{"compound": "AuCu2Ag", "space_group": "P4/mmm", "method": "PBEsol", "DOS near EF (about ±0.2 eV) [states/eV per atom]": 0.263, "⟨vF⟩ [10⁵ m/s]": 8.702, "Hill shear modulus [GPa]": 41.97, "E_VRH [GPa]": 115.5, "C11 [GPa]": 204.9, "C12 [GPa]": 120.3}
{"compound": "In3GaN2As2", "space_group": "Pmm2", "method": "LAK", "DOS near EF (about ±0.2 eV) [states/eV per atom]": 0.111}
{"compound": "Ga3PAs2", "space_group": "P-3m1", "method": "HSE06", "DOS near EF (about ±0.2 eV) [states/eV per atom]": 0.372}
{"compound": "CaAl2", "space_group": "R-3m", "system": "in the unit cell of CaSn2", "method": "SCAN", "DOS near EF (about ±0.2 eV) [states/eV per atom]": 0.935, "⟨vF⟩ [10⁵ m/s]": 4.272}
{"compound": "δ-Pd2Al3", "space_group": "P-3m1", "method": "r2SCAN", "DOS near EF (about ±0.2 eV) [states/eV per atom]": 0.212}
{"compound": "Hf2Rh3", "space_group": "I4/mmm", "method": "vdW-DF", "DOS near EF (about ±0.2 eV) [states/eV per atom]": 0.584}
{"compound": "SnPt2S2Se4", "space_group": "P3m1", "system": "[0001] axis strained uniaxially by +0.75%", "method": "HSE06+D3(BJ)", "DOS near EF (about ±0.2 eV) [states/eV per atom]": 0.048, "strain energy [meV per atom]": 0.093, "uniaxial stress σ (positive in tension) [GPa]": 0.239}
{"compound": "Fr2AgCl6", "space_group": "Fm-3m", "system": "pressure: 3 GPa", "method": "MGGAC", "DOS near EF (about ±0.2 eV) [states/eV per atom]": 0.426}
{"compound": "SnReSe4", "space_group": "P2/m", "method": "r2SCAN+rVV10", "DOS near EF (about ±0.2 eV) [states/eV per atom]": 0.485, "spin polarisation of the electronic states near the Fermi level [%]": 5.69, "largest on-site spin moment [μB]": 1.774}
{"compound": "MnPdN2", "space_group": "I-42d", "system": "-3.6% uniaxial strain along [100]", "method": "WC", "DOS near EF (about ±0.2 eV) [states/eV per atom]": 0.744}
{"compound": "Co4Au5In", "space_group": "P4/mmm", "method": "LDA (VWN)", "DOS near EF (about ±0.2 eV) [states/eV per atom]": 1.221, "spin polarisation of the electronic states near the Fermi level [%]": -71.55, "largest on-site spin moment [μB]": 1.643}
{"compound": "Pd3TeSSe4", "space_group": "P3m1", "system": "under biaxial strain of +1% in the (0001) plane", "method": "HSE06+D3(BJ)", "DOS near EF (about ±0.2 eV) [states/eV per atom]": 0.316}